Q: What does HSE give for Be on Ga's site next to Cd on Ga's site in wurtzite GaN (space group P63mc)?
A: The net spin magnetic moment ms at defect charge -1 is 1 μB and the net spin magnetic moment ms at defect charge -2 is 0 μB.

Q: What does HSE give for C on O's site next to N on O's site in alpha-quartz SiO2 (space group P3221) (remark: C_O–N_O(-3) may not be converged)?
A: The net spin magnetic moment ms at defect charge -3 is 0 μB.

Task: estimate the HSE result for Sc-site Mg in bixbyite scandia (remark: the host may rearrange around Mg_Sc(+1)).
Answer: net spin magnetic moment ms at defect charge +1 2 μB

Q: What does HSE give for a defect pair of Zn-site Li and an interstitial F atom in IGZO (InGaZnO4) (space group P2/m) (an ordered alloy) (remark: Li_Zn–F_i can rearrange into a lower defect)?
A: The net spin magnetic moment ms at defect charge +1 is 3 μB, the net spin magnetic moment ms at defect charge -1 is 1 μB and the net spin magnetic moment ms at defect charge -2 is 0 μB.